First-principles data

When Cu₂PbTeS₂ [Cmc2₁, orthorhombic] is calculated with DFT-PBEsol, the net magnetic moment μ is 0.0 μB/atom. We ran r2SCANh on MnCuCs₂Cl₆ [I4/mmm, tetragonal] (remark: the magnetic order is undecided) and found that its net magnetic moment μ is 0.4 μB/atom.